## the gas-phase reaction RuF6 + SiH4 → RuHF5 + SiH3F
PBE0-D3(BJ) results
remark: not checked against measurements; a species has a lower, rearranged form
ΔrH(298 K): -141.4 kJ/mol
reaction entropy at 298 K and 1 bar: 41 J/(mol K)

## gas-phase reaction Te(OiPr)2 → Te(OH)(OiPr) + propene
ωB97M(2)//PBE0-D3(BJ) results
remark: not checked against measurements
ΔrH(298 K): 73.7 kJ/mol

## the gas-phase oxidative addition PtCl2(CO)2 + H2 → PtH2Cl2(CO)2
r2SCAN-D4//ωB97X-D3(BJ) results
remark: the same calculation in ωB97M-V missed its lab check on transition metals' reaction enthalpies
reaction enthalpy ΔH_r (298 K): 92.1 kJ/mol

## gas-phase reaction Al(CH3CH(CH2)CH3)2Cl → Al(CH3CH(CH2)CH3)(CH3CHCH2)Cl + CH3
r2SCAN+rVV10//PBE0-D3(BJ) results
remark: not checked against measurements
heat of reaction, ΔH, at 298 K: 285.6 kJ/mol

## gas-phase reaction SiI3N(C(CH3)(NCH(CH3)2))(CH(CH3)2) → SiI3NHCH(CH3)2 + CH3CH(CH3)NCCH2
r2SCAN+rVV10//PBE0-D3(BJ) results
remark: not checked against measurements
heat of reaction, ΔH, at 298 K: 143.3 kJ/mol

## gas-phase reaction cyclo[C(CH2CH3)(SiH3)CHCHCHCH] → cyclo[C(CHCH3)CHCHCHCH] + SiH4
RPBE//PBE0-D3(BJ) results
remark: not checked against measurements
heat of reaction, ΔH, at 298 K: 52.3 kJ/mol

## the gas-phase reaction Cu(NMe2) → CuH + MeN=CH2
r2SCAN-D4//PBE0-D3(BJ) results
remark: not checked against measurements
ΔrH(298 K): 75.9 kJ/mol

## the gas-phase reaction SiMe3Cl + HF → SiMe3F + HCl
r2SCAN-D4//PBE0-D3(BJ) results
ΔrH(298 K): -41.3 kJ/mol

## gas-phase reaction CH3C(CH2)NC(CH3)NCCH2 → CH3C(CH2)NCCH3 + CH2CN
r2SCAN-D4//PBE0-D3(BJ) results
remark: not checked against measurements
heat of reaction, ΔH, at 298 K: 223.3 kJ/mol

## gas-phase reaction Ba(NMe2)2 → BaH(NMe2) + MeN=CH2
ωB97M(2)//PBE0-D3(BJ) results
remark: not checked against measurements
ΔrH(298 K): 171.2 kJ/mol

## gas-phase reaction Se(nPr)2 → SeH(nPr) + propene
r2SCAN-D4//PBE0-D3(BJ) results
remark: not checked against measurements
ΔrH(298 K): 83.9 kJ/mol

## gas-phase reaction Ta(OMe)5 + H2O → Ta(OH)(OMe)4 + MeOH
ωB97M(2)//PBE0-D3(BJ) results
remark: not checked against measurements
ΔrH(298 K): 7.5 kJ/mol

## gas-phase reaction Al(EtCp)Cl2 → Al(cyclo[C(CH2)CHCHCHCH])Cl2 + CH3
r2SCAN-D4//PBE0-D3(BJ) results
remark: not checked against measurements
heat of reaction, ΔH, at 298 K: 294.8 kJ/mol

## gas-phase reaction Al(C2H5)I2 → AlHI2 + C2H4
r2SCAN-D4//PBE0-D3(BJ) results
remark: the same calculation in ωB97M-V missed its lab check
heat of reaction, ΔH, at 298 K: 137.8 kJ/mol

## formation of PtF5 and SiH3F from PtF6 and SiH3 via gas-phase abstraction
ωB97M-V//ωB97X-D3(BJ) results
remark: this method missed its lab check on transition metals' reaction enthalpies; strong spin-orbit coupling is left out
reaction enthalpy ΔH_r (298 K): -460.2 kJ/mol
reaction Gibbs energy Δ_rG at 100 °C and 1 bar: -468.6 kJ/mol
reaction Gibbs energy Δ_rG at 200 °C and 1 bar: -470.4 kJ/mol
reaction Gibbs energy Δ_rG at 300 °C and 1 bar: -472.1 kJ/mol
reaction Gibbs energy Δ_rG at 400 °C and 1 bar: -473.6 kJ/mol

## gas-phase insertion Si(CH3)3(N(CH3)2) + SiF2 → CH3N(CH3)Si(CH3)2SiF2CH3
r2SCAN-D4//ωB97X-D3(BJ) results
reaction enthalpy ΔH_r (298 K): -151.8 kJ/mol